When Sr2CoWO6 (P21/c) (at 300 K) is calculated with r2SCAN+U, the force from third-order IFCs as % of that from second-order IFCs at classical thermal displacements is 15, the 100 × τ$_{4ph}$⁻¹/τ$_{total}$⁻¹ for heat-carrying modes is 9 and the off-diagonal contribution to lattice thermal conductivity in percent is 13.
When LaOSe (Cmce) (at 300 K) is calculated with r2SCAN, the force from third-order IFCs as % of that from second-order IFCs at classical thermal displacements is 17, the 100 × τ$_{4ph}$⁻¹/τ$_{total}$⁻¹ for heat-carrying modes is 8 and the off-diagonal contribution to lattice thermal conductivity in percent is 8.
When Zr$_{3}$O$_{3}$N$_{2}$ (Cm) (at 600 K) is calculated with r2SCAN, the force from third-order IFCs as % of that from second-order IFCs at classical thermal displacements is 18, the 100 × τ$_{4ph}$⁻¹/τ$_{total}$⁻¹ for heat-carrying modes is 11 and the off-diagonal contribution to lattice thermal conductivity in percent is 14.
When BiTe (bismuth monotelluride) (P-3m1) (at 300 K) is calculated with r2SCAN+rVV10, the force from third-order IFCs as % of that from second-order IFCs at classical thermal displacements is 21, the 100 × τ$_{4ph}$⁻¹/τ$_{total}$⁻¹ for heat-carrying modes is 12 and the off-diagonal contribution to lattice thermal conductivity in percent is 8.
We ran r2SCAN+rVV10 on RbEuSiS$_{4}$ (P2$_{1}$2$_{1}$2$_{1}$) (at 300 K) and found that its force from third-order IFCs as % of that from second-order IFCs at classical thermal displacements is 20, its 100 × τ$_{4ph}$⁻¹/τ$_{total}$⁻¹ for heat-carrying modes is 12 and its off-diagonal contribution to lattice thermal conductivity in percent is 11.
When Mg2CoTa2O8 (C2/c) (at 600 K) is calculated with r2SCAN+U, the force from third-order IFCs as % of that from second-order IFCs at classical thermal displacements is 21, the 100 × τ$_{4ph}$⁻¹/τ$_{total}$⁻¹ for heat-carrying modes is 10 and the off-diagonal contribution to lattice thermal conductivity in percent is 29.
We ran r2SCAN on L12 VRh$_{3}$ (at 600 K) and found that its force from third-order IFCs as % of that from second-order IFCs at classical thermal displacements is 21, its 100 × τ$_{4ph}$⁻¹/τ$_{total}$⁻¹ for heat-carrying modes is 32 and its off-diagonal contribution to lattice thermal conductivity in percent is 4.
When Tb2SnS5 (Pbam) (at 600 K) is calculated with r2SCAN, the force from third-order IFCs as % of that from second-order IFCs at classical thermal displacements is 24, the 100 × τ$_{4ph}$⁻¹/τ$_{total}$⁻¹ for heat-carrying modes is 9 and the off-diagonal contribution to lattice thermal conductivity in percent is 14.
We ran r2SCAN on Sm$_{2}$Ta$_{2}$O$_{7}$Cl$_{2}$ (C2/m) (at 600 K) and found that its force from third-order IFCs as % of that from second-order IFCs at classical thermal displacements is 19, its 100 × τ$_{4ph}$⁻¹/τ$_{total}$⁻¹ for heat-carrying modes is 9 and its off-diagonal contribution to lattice thermal conductivity in percent is 17.
When Co$_{5}$RhO$_{8}$ (R-3m) (at 300 K) is calculated with r2SCAN+U, the force from third-order IFCs as % of that from second-order IFCs at classical thermal displacements is 14, the 100 × τ$_{4ph}$⁻¹/τ$_{total}$⁻¹ for heat-carrying modes is 4 and the off-diagonal contribution to lattice thermal conductivity in percent is 1.
We ran r2SCAN+rVV10 on SnSe$_{2}$ (tin diselenide) (I-42d) (at 600 K) and found that its force from third-order IFCs as % of that from second-order IFCs at classical thermal displacements is 26, its 100 × τ$_{4ph}$⁻¹/τ$_{total}$⁻¹ for heat-carrying modes is 28 and its off-diagonal contribution to lattice thermal conductivity in percent is 15.
We ran r2SCAN+rVV10 on AgS$_{2}$ (C2/m) (at 300 K) and found that its force from third-order IFCs as % of that from second-order IFCs at classical thermal displacements is 21, its 100 × τ$_{4ph}$⁻¹/τ$_{total}$⁻¹ for heat-carrying modes is 22 and its off-diagonal contribution to lattice thermal conductivity in percent is 3.
We ran r2SCAN+rVV10 on YPSe$_{2}$S$_{2}$ (P-1) (at 600 K) and found that its force from third-order IFCs as % of that from second-order IFCs at classical thermal displacements is 24, its 100 × τ$_{4ph}$⁻¹/τ$_{total}$⁻¹ for heat-carrying modes is 12 and its off-diagonal contribution to lattice thermal conductivity in percent is 12.
We ran r2SCAN on Cu2ZnSiSe4 (I-4) (at 300 K) and found that its force from third-order IFCs as % of that from second-order IFCs at classical thermal displacements is 20, its 100 × τ$_{4ph}$⁻¹/τ$_{total}$⁻¹ for heat-carrying modes is 14 and its off-diagonal contribution to lattice thermal conductivity in percent is 2.
When ZnS (P3m1) (at 600 K) is calculated with r2SCAN, the force from third-order IFCs as % of that from second-order IFCs at classical thermal displacements is 29, the 100 × τ$_{4ph}$⁻¹/τ$_{total}$⁻¹ for heat-carrying modes is 30 and the off-diagonal contribution to lattice thermal conductivity in percent is 4.
When SrZnMnF$_{6}$ (P312) (at 300 K) is calculated with r2SCAN+U, the force from third-order IFCs as % of that from second-order IFCs at classical thermal displacements is 25, the 100 × τ$_{4ph}$⁻¹/τ$_{total}$⁻¹ for heat-carrying modes is 13 and the off-diagonal contribution to lattice thermal conductivity in percent is 14.
When rock-salt terbium monosulfide (at 600 K) is calculated with r2SCAN, the force from third-order IFCs as % of that from second-order IFCs at classical thermal displacements is 24, the 100 × τ$_{4ph}$⁻¹/τ$_{total}$⁻¹ for heat-carrying modes is 48 and the off-diagonal contribution to lattice thermal conductivity in percent is 1.
When NiFeO(PO$_{4}$) (Pnma) (at 300 K) is calculated with r2SCAN+U, the force from third-order IFCs as % of that from second-order IFCs at classical thermal displacements is 14, the 100 × τ$_{4ph}$⁻¹/τ$_{total}$⁻¹ for heat-carrying modes is 10 and the off-diagonal contribution to lattice thermal conductivity in percent is 11.
When PrBS3 (Pna21) (at 600 K) is calculated with r2SCAN, the force from third-order IFCs as % of that from second-order IFCs at classical thermal displacements is 23, the 100 × τ$_{4ph}$⁻¹/τ$_{total}$⁻¹ for heat-carrying modes is 15 and the off-diagonal contribution to lattice thermal conductivity in percent is 28.
When AuSbTe (C2/c) (at 300 K) is calculated with r2SCAN+rVV10, the force from third-order IFCs as % of that from second-order IFCs at classical thermal displacements is 21, the 100 × τ$_{4ph}$⁻¹/τ$_{total}$⁻¹ for heat-carrying modes is 12 and the off-diagonal contribution to lattice thermal conductivity in percent is 3.
We ran r2SCAN on Ca$_{2}$TeO$_{5}$ (C2/c) (at 300 K) and found that its force from third-order IFCs as % of that from second-order IFCs at classical thermal displacements is 14, its 100 × τ$_{4ph}$⁻¹/τ$_{total}$⁻¹ for heat-carrying modes is 6 and its off-diagonal contribution to lattice thermal conductivity in percent is 9.
We ran r2SCAN+U on monoclinic manganese metavanadate (at 300 K) and found that its force from third-order IFCs as % of that from second-order IFCs at classical thermal displacements is 15, its 100 × τ$_{4ph}$⁻¹/τ$_{total}$⁻¹ for heat-carrying modes is 10 and its off-diagonal contribution to lattice thermal conductivity in percent is 12.
When FeAs$_{4}$ (C2/m) (at 600 K) is calculated with r2SCAN, the force from third-order IFCs as % of that from second-order IFCs at classical thermal displacements is 18, the 100 × τ$_{4ph}$⁻¹/τ$_{total}$⁻¹ for heat-carrying modes is 8 and the off-diagonal contribution to lattice thermal conductivity in percent is 1.
We ran r2SCAN+rVV10 on NiGa$_{2}$Te$_{4}$ (P1) (at 300 K) and found that its force from third-order IFCs as % of that from second-order IFCs at classical thermal displacements is 21, its 100 × τ$_{4ph}$⁻¹/τ$_{total}$⁻¹ for heat-carrying modes is 10 and its off-diagonal contribution to lattice thermal conductivity in percent is 2.